DFT results

| Compound | Space group | Functional | Solar-weighted absorptance of a planar surface [%] | −ε_1/ε_2 at 633 nm | Optical reflectance for 633 nm light [%] | Light transmittance τ_v of a layer of thickness 10 nm under daylight illumination [%] | Reflectivity difference ΔR between polarisations at λ = 633 nm [points] | Middle principal plasma frequency normalised by the highest |
|---|---|---|---|---|---|---|---|---|
| Rh2Al9 | P21/c, #14 | DFT (r2SCAN) | 39 | 0.00 | 57 | 14 | 5 | 0.81 |